formula  symmetry  system  method  remark  isotropic component of the ¹⁷⁷Hf hyperfine tensor [MHz]  ¹⁷⁷Hf anisotropic hyperfine parameter b (A∥ = a + 2b) [MHz]
monoclinic HfO2  P21/c  Ba substitutional on Hf complexed with a Zr substitutional on Hf, charge -1, spin 1/2, about C1 symmetry, nucleus: Hf with 7 O at 2.00 to 2.74 Å, 2.74 Å from the atom with the most spin  r²SCAN on HSE06 geometries  this charge is never the stable one; the isotropic part lacks core polarization  -14.7  0.29